Calculated properties

Ca3FeAlZr2SiO12 in I-42d was studied in r2SCAN+U, where its bulk/shear modulus ratio equals 1.89, its v$_l$ equals 7.44 km s⁻¹, its S-wave velocity V$_S$ equals 4.14 km s⁻¹, its average acoustic velocity equals 4.61 km s⁻¹, its Θ$_D$ equals 594 K and its κ$_{ph}$,min equals 1.6 W m⁻¹ K⁻¹.

Cs$_3$HIBr in P2$_1$/m was studied in r2SCAN+rVV10, where its average Cs Bader charge equals 0.80 e, its average H Bader charge equals -0.75 e, its average I Bader charge equals -0.82 e and its average Br Bader charge equals -0.84 e.

CsBaTiF$_6$ in Imma was studied in r2SCAN+U shifted to the HSE06 gap, where its refractive index n$_a$ at 589 nm equals 1.48, its real part of the refractive index for E ∥ b at 589 nm equals 1.51 and its refractive index n$_c$ at 589 nm equals 1.51.

Ba2Pd3AgSb4 in P-4m2 was studied in r2SCAN+rVV10, where its nearest-neighbour Pd–Sb distance equals 2.70 Å, its nearest-neighbour Ag–Sb distance equals 2.78 Å and its nearest-neighbour Ba–Pd distance equals 3.58 Å.

Cs$_2$SeOF$_4$ in Cmcm was studied in DFT (r2SCAN), where its E$_{hull}$ equals 0.0 meV/atom, its cohesive energy of the solid equals 3.57 eV/atom and its ρ equals 4.33 g/cm3.

Cs3PtO4 in I4/mmm was studied in r2SCAN shifted to the HSE06 gap, where its long-wavelength limit of the optical refractive index n$_∞$ equals 2.11, its electronic dielectric constant equals 4.45, its optical constant n at 589 nm equals 2.53, its double refraction at long wavelengths equals 0.512, its Δn(589 nm) equals 0.745 and its direct absorption edge (α = 1 μm⁻¹) equals 2.11 eV.

Within r2SCAN+rVV10, VWSb in I4/mmm is found to have a principal component of the electric field gradient at the vanadium site of 0.15 ×10²¹ V/m², an asymmetry parameter of the electric field gradient at V of 0.00, an abs(C$_Q$) for V of 0.193 MHz, a highest ν$_{NQR}$(V) of 0.041 MHz, a principal component of the electric field gradient at the tungsten site of 7.64 ×10²¹ V/m² and an asymmetry parameter of the electric field gradient at W of 0.00.

Within DFT (r2SCAN), TbMnSi in Pnma is found to have a principal component of the electric field gradient at the manganese site of 1.73 ×10²¹ V/m², an asymmetry parameter of the electric field gradient at Mn of 0.97, an abs(C$_Q$) for Mn of 13.8 MHz, a highest ν$_{NQR}$(Mn) of 3.67 MHz, a principal component of the electric field gradient at the silicon site of 1.94 ×10²¹ V/m² and an asymmetry parameter of the electric field gradient at Si of 0.28.

LaY2Cu2Al7 in R-3m was studied in DFT (r2SCAN), where its heat of formation equals -0.55 eV/atom.

Y$_4$Rh in I4/m was studied in DFT (r2SCAN), where its mean atomic volume equals 28.1 Å³/atom.

YBiBr$_6$ in C2 was studied in r2SCAN+rVV10, where its mean atomic volume equals 34.9 Å³/atom.

Lu$_5$Pt$_3$ in P6$_3$/mcm was studied in DFT (r2SCAN), where its C$_{abs}$/V of a small sphere in water (400–700 nm) equals 21 μm²/μm³ and its C$_{abs}$/V of a small sphere in water (700–1350 nm) equals 4.7 μm²/μm³.